Computed values

Crystal  Space group  System  Theory  Remark  Work function [eV]  experiment
MoGeSi  #43  (010)-oriented surface, 6.6-Å-thick slab  r2SCAN  -  4.3  -
TaZrN₂  #12  (010)-oriented surface, 7.6-Å-thick slab  PBEsol  -  3.9  -
CuCa₂O₂Br₂  -  Se at the Br position (Se_Br) in a sheet, on 1 of 8 sublattice sites  optB88-vdW  doubtful  5.7  -
rock-salt HfN  Fm-3m  (001) surface, 11.3 Å film  LDA  -  2.5  HfN (Fm-3m): work function 3.7 eV
MoSTe  #160  freestanding sheet, 2-layer  LDA  doubtful  3.5  -
hcp Ru  P63/mmc  (10-10) surface, 9.3 Å film  PW91  -  4.8  work function 4.6 eV (single crystal, (10-10) face, recommended from several methods)
face-centered cubic elemental tin  -  (110)-oriented surface, 8.5-Å-thick slab  LDA  -  4.1  Sn (phase not stated): work function 4.42 eV (polycrystal, not well substantiated, contact potential difference)
FeHfSe  #216  (110)-oriented surface, 10.1-Å-thick slab  PBEsol  doubtful  3.7  -